Computed values

Formula; Symmetry; Method; Remark; net spin moment [Bohr magnetons per atom]
As₄HfO₂₀Sc₄Si; Imma; r2SCAN; -; 0.00
Ta4W3As2; I4/mmm; r2SCAN; -; 0.00
Dy₃Si₄Sr; Pmn2₁; r2SCAN+rVV10; 4f moments left out; 0.00
vanadium antimonate; P1̄; r2SCAN+D4; -; 0.00
Sc2SbTe; R-3m; r2SCAN; -; 0.00
Ir2AgP2Cl; I4/mmm; r2SCAN; -; 0.00
ordered Na₀.₄Li₁.₆O; I4/mmm; r2SCAN; -; 0.00
Co₄GeP₃; Pm; r2SCAN; the magnetic order is undecided; 0.06
CuLiNiSb₂Zn; I2₁2₁2₁; r2SCAN+rVV10; -; 0.00
CaNb₂O₄; Cmcm; r2SCAN; the magnetic order is undecided; 0.04
B₅CsF₂₀Mg₂; R3m; r2SCAN; -; 0.00
Fe₁₃Si₃; Pm3̄m; r2SCAN; -; 1.95
B₂Cd₅F₄O₆; P2₁/c; HSE06; -; 0.00
weberite-type calcium pyroantimonate; -; HSE06; -; 0.00
beryllium silicate; Cc; HSE06; -; 0.00
AgMg₂Pd; Fm3̄m; r2SCAN; -; 0.00
HfLu₃O₁₂V₄; Pm; r2SCAN; -; 0.00
Cs₂P₂S₆; Immm; r2SCAN; -; 0.00
BeSb₂Sr₂; P4₂/mcm; r2SCANh; -; 0.00
Li₁₁Mg₂N₅; P6₃/mmc; r2SCAN; -; 0.00
InAl2F9; P321; r2SCAN; -; 0.00
vanadium dioxyfluoride; Pcca; r2SCAN+rVV10; -; 0.00
Be₂C₂Ti; Pnnm; r2SCAN; -; 0.00
La4NiBi3S; R3m; r2SCAN+rVV10; -; 0.00